RPBE//rev-vdW-DF2 gives the reaction N2O* → N2* + O* on Rh(111) precovered with 1.9 (Cp) per nm² (1.57 nm² cell) a reverse activation barrier from the separately adsorbed products of 2.45 eV and an energy of the transition state relative to the gas-phase reactant of 0.22 eV.

RPBE//rev-vdW-DF2 gives the reaction Si3H8(a) + Br(a) → SiH3SiH2SiH2(a) + HBr(a) on Si-terminated (112) tetragonal WSi2 precovered to 6.4 Br per nm² (in-plane cell area 1.24 nm²) (remark: the surface itself rearranges; the layer rearranges into a lower form than its reference; the layer has a lower arrangement that the search missed; the barrier may be too high, as the path starts above the reactants' lowest state; the layer rearranges into a higher form than its reference, and a lower one may exist) a reverse activation barrier from the separately adsorbed products of 1.39 eV.

RPBE//rev-vdW-DF2 predicts that the reaction NiCl2* → NiCl* + Cl* on Ni-terminated δ-Ni2Si(100) (axes b < a < c) precovered with 7.6 CH3 per nm² (1.05 nm² cell) (remark: the surface itself rearranges; the layer rearranges into a higher form than its reference, and a lower one may exist; the saddle has no imaginary mode on a rigid slab; the search may have missed a lower arrangement of the layer) has a reverse activation barrier from the separately adsorbed products of 0.85 eV.

rev-vdW-DF2 predicts that the reaction SiH3Cl* → SiH2Cl* + H* on Ru/Si-terminated CsCl-type RuSi(110) precovered with 7.2 Cl per nm² (0.97 nm² cell) (remark: this method missed its lab check on clean surfaces' barriers; the surface itself rearranges; the layer rearranges into a higher form than its reference, and a lower one may exist) has a reverse activation barrier from the separately adsorbed products of 0.33 eV, an energy of the transition state relative to the gas-phase reactant of -0.55 eV and an energy of the transition state less that on the clean surface, both relative to the gas of 0.80 eV.

r²SCAN+rVV10//rev-vdW-DF2 predicts that SiH2I2* → SiHI2* + H* on Co/Si-terminated CoSi(100) with 2.6 acac per nm² (1.56 nm² cell, acac: acetylacetonate) (remark: the same calculation in rev-vdW-DF2 missed its lab check on clean surfaces' barriers; the slab's lower magnetic state isn't used) has a reverse activation barrier from the separately adsorbed products of 0.49 eV and an energy of the transition state relative to the gas-phase reactant of -0.99 eV.

r²SCAN+rVV10//rev-vdW-DF2 predicts that AlH(CH3)2* → AlH(CH3)* + CH3* on CH2CHCH2-precovered (2.9 nm⁻²) Al/Ir-terminated IrAl(110) (in-plane cell area 1.02 nm²) (remark: the same calculation in rev-vdW-DF2 missed its lab check on clean surfaces' barriers; a bond is so stretched that an adsorbate may be little more than its pieces; the barrier may be far too high, as the path may not begin at the reactant's lowest pose) has a reverse activation barrier from the separately adsorbed products of 1.57 eV.

rev-vdW-DF2 predicts that BH3(a) → BH2(a) + H(a) on the Ir(111) surface with a preadsorbed chlorine density of 7.8 atoms/nm² (in-plane cell area 1.03 nm²) (remark: this method missed its lab check on clean surfaces' barriers; the layer rearranges into a higher form than its reference, and a lower one may exist; an adsorbed state may be short-lived; the search may have missed a lower arrangement of the layer; the saddle is mainly another motion than the bond's breaking; further bonds break past the saddle; the top lies below the separated reactants or products) has a reverse activation barrier from the separately adsorbed products of -0.01 eV.

RPBE//rev-vdW-DF2 gives the transfer of one iodine atom from SiH2I2* to the surface, leaving SiH2I*, on NiSi(111) (Ni/Si-terminated, 2.6 preadsorbed PF3/nm²) (in-plane cell area 1.16 nm²) (remark: the layer rearranges into a higher form than its reference, and a lower one may exist) a reverse activation barrier from the separately adsorbed products of 1.72 eV.

RPBE//rev-vdW-DF2 predicts that the surface reaction CO2* → CO* + O* over Si-terminated Mo3Si(110) with a preadsorbed CO density of 3.0 per nm² (in-plane cell area 1.35 nm²) has a reverse activation barrier from the separately adsorbed products of 1.44 eV and an energy of the transition state less that on the clean surface, both relative to the gas of 0.01 eV.

rev-vdW-DF2 predicts that the reaction of adsorbed CH3CH2OH with adsorbed F to give adsorbed CH3CH2O and adsorbed HF on Ru(0001) pre-covered with 11.8 F atoms per nm² (in-plane cell area 1.02 nm²) (remark: this method missed its lab check on clean surfaces' barriers; an adsorbed state may be short-lived) has a reverse activation barrier from the separately adsorbed products of 1.39 eV.

r²SCAN+rVV10//rev-vdW-DF2 predicts that the elementary step N2O* → N2* + O* on EtCp-covered Mo(110) (2.3 EtCp nm⁻²) (in-plane cell area 1.75 nm²) (remark: the same calculation in rev-vdW-DF2 missed its lab check on clean surfaces' barriers) has a reverse activation barrier from the separately adsorbed products of 3.13 eV and an energy of the transition state relative to the gas-phase reactant of -3.36 eV.

optB88-vdW//rev-vdW-DF2 predicts that the dissociation of adsorbed SiH2I2 into adsorbed SiH2I and I on the Co-covered, Si-terminated CoSi2(111) surface (5.4 Co nm⁻²) (in-plane cell area 1.12 nm²) (remark: the same calculation in rev-vdW-DF2 missed its lab check on clean surfaces' barriers; the saddle has no imaginary mode on a rigid slab; the barrier may be too low, as DFT didn't follow the whole path; an earlier saddle may be higher) has a reverse activation barrier from the separately adsorbed products of 1.28 eV and an energy of the transition state relative to the gas-phase reactant of -2.73 eV.

optB88-vdW//rev-vdW-DF2 predicts that SiH3Cl* → SiH3* + Cl* on Si-terminated PtSi(011) (b < a < c) with 5.1 F nm⁻² preadsorbed (in-plane cell area 1.58 nm²) (remark: the same calculation in rev-vdW-DF2 missed its lab check on clean surfaces' barriers; the surface itself rearranges; the layer rearranges into a higher form than its reference, and a lower one may exist) has a reverse activation barrier from the separately adsorbed products of 1.32 eV.

r²SCAN+rVV10//rev-vdW-DF2 gives the reaction HCl* → Cl* + H* on Al-terminated RuAl(100) precovered with 5.6 Cl per nm² (1.07 nm² cell) (remark: the same calculation in rev-vdW-DF2 missed its lab check on clean surfaces' barriers; the search may have missed a lower arrangement of the layer) a reverse activation barrier from the separately adsorbed products of 1.54 eV.

RPBE//rev-vdW-DF2 predicts that TaCl(ads) → Ta(ads) + Cl(ads) on TaSi2(10-12) (Si termination) with 5.2 Cl nm⁻² preadsorbed (in-plane cell area 1.53 nm²) (remark: the surface itself rearranges; the barrier may be too high, as the path starts above the reactants' lowest state; the saddle has no imaginary mode on a rigid slab; the layer rearranges into a higher form than its reference, and a lower one may exist; the barrier may be too low, as DFT didn't follow the whole path) has a reverse activation barrier from the separately adsorbed products of 2.11 eV.

RPBE//rev-vdW-DF2 gives Si3H8* ⟶ SiH3SiHSiH3* + H* on a 8.8 nm⁻² Cl-precovered, Si-terminated RhSi(011) surface (MnP type, b < a < c) (in-plane cell area 1.58 nm²) (remark: an adsorbed state may be short-lived; the barrier may be far too high, as the path may not begin at the reactant's lowest pose; the layer rearranges into a higher form than its reference, and a lower one may exist; the barrier may be too low, as DFT didn't follow the whole path) a reverse activation barrier from the separately adsorbed products of 1.92 eV.